Simulation summary

crystal & space group & functional & result \\
\hline
CdLi$_3$Na$_3$Cl$_8$ & R$\bar{3}$m, No. 166 & r2SCAN & m$_n$* parallel to the (001) plane 0.50 m₀; m$_e$* along c 0.59 m₀ \\
monoclinic cesium bisulfate & - & r2SCAN & electron m* at 20° relative to [101] 0.49 m₀; electron mass parallel to the b-axis 0.50 m₀; effective mass of electrons in the [10$\bar{1}$] direction 0.52 m₀ \\
GdBaLiO$_3$ & Cmcm, No. 63 & r2SCAN & effective mass of electrons along the crystallographic a axis 0.36 m₀; electron mass parallel to the b-axis 0.78 m₀; m$_e$* along c 1.1 m₀ \\
Cs$_3$I$_2$Cl & P$\bar{3}$m1, No. 164 & r2SCAN+rVV10 & m$_n$* parallel to the (001) plane 0.39 m₀; m$_e$* along c 0.36 m₀ \\